First-principles data

Within B2GP-PLYP-D3(BJ)//ωB97X-D3(BJ), the reaction Zn(SiH3)2(g) + e⁻ → Zn(SiH3)(g) + SiH3⁻(g) (remark: not checked against measurements) is found to have a thermochemical threshold energy at 0 K of 1.54 eV. An N atom (in C16H41HfN4; bonded to 2 C and Hf; N-C 1.45 to 1.46 Å, N-Hf 2.08 Å; one of 2 alike) of reacted Hf(NEt2)4 (turned into C16H41HfN4 (with H from the slab, on O)) on amorphous SiO2 with 4.1 OH per nm² (coverage 0.34 per nm²) was studied in PBEsol ΔSCF on r²SCAN+rVV10 geometries (remark: its lab check passed, but had no case like this; one small patch, and a learned potential made the glass; the surface is metastable, as it has a lower form; other products may be lower), where its core-level N 1s binding energy (from the vacuum level of the adsorbate-free surface, calibrated to one measured line) equals 402.57 eV.